At the DFT-PBEsol level, Cd3SSeTe(010) surface (No. 9) (11.3 Å slab) shows a surface energy per unit area of 0.29 J m-2.

According to DFT-PBEsol, Au2In2Ni3(0001) surface (No. 166) (20.0 Å slab) has a surface energy per unit area of 1.30 J m-2.

According to PET-OMAD-S (machine-learned potential), the (101) surface of TaW4Mo5 (P4/mmm) (12.4 Å film) has a surface energy per unit area of 3.74 J m-2.

According to PET-OMAD-S (machine-learned potential), the (010) surface of IrGaAl4 (I41/amd) (6.3 Å film) has a surface energy per unit area of 1.34 J m-2.